Formula, Symmetry, Method, Computed E_gap [eV]
LaTaN3, No. 12, hybrid DFT (HSE06), 2.54
Eu2FeH6, Fm-3m, hybrid DFT (HSE06), 2.17
BiHgTeI, No. 156, r2SCAN+rVV10, 1.39
Zr3Mn2Pd, No. 123, DFT (r2SCAN), 0.00